Ca4Ru6O19 (#197) | r2SCAN (remark: without LO-TO splitting) | ω_max(Γ) 721 1/cm
BaZrTeO6 (#163), electrons | HSE06 with spin–orbit coupling | maximum power factor per unit relaxation time (PF/τ) for Seebeck magnitudes ≥ 100 μV/K at 300 K 6.0 ×10¹⁰ W/(m K² s)